DFT results

| Crystal | Symmetry | Case | Method | Remark | Calculated band gap [eV] |
|---|---|---|---|---|---|
| Ba1 Ge7 P10 | P1, No. 1 | - | HSE06 hybrid DFT | - | 1.4 |
| Co3 Ni1 Pd4 | Pmm2, No. 25 | - | HSE12s | - | 0.0 |
| Ir2CoPdSi2 | P3m1 | - | HSE06 hybrid DFT | - | 0.0 |
| Co1 Ir2 Pt1 | P4mm, No. 99 | spin spiral with a rotation angle of 90° | HSE06 hybrid DFT | - | 0.0 |
| CsKSb3 | Fmmm | - | PBE0 | doubtful | 0.9 |
| Co1 Ni6 Sb1 | P4/mmm, No. 123 | ε$_{biax}$ = -0.5% in the (110) plane | DFT (PBEsol) | - | 0.0 |
| Hg3 Mg1 Se3 Te1 | P3m1, No. 156 | ε$_{biax}$ = +3% in the (11$\bar{2}$0) plane, all other strains zero | HSE06 hybrid DFT | - | 0.0 |
| MoS2 | P-6m2 | +3% biaxial strain in the (0001) plane | TASK | - | 0.7 |
| W3Se2Te4 | P3m1 | +1.6% uniaxial strain along [1-100] | DFT-LDA | - | 0.3 |
| Mg1 Se3 Te1 Zn3 | Imm2, No. 44 | - | HSE06 hybrid DFT | - | 1.9 |
| Au1 V2 | C2/m, No. 12 | ε$_{biax}$ = +1% in the (100) plane, all other strains zero | HSE06 hybrid DFT | - | 0.0 |
| Ag7 Ge1 | Fm$\bar{3}$m, No. 225 | ε$_{biax}$ = +1% in the (001) plane | DFT-LDA | - | 0.0 |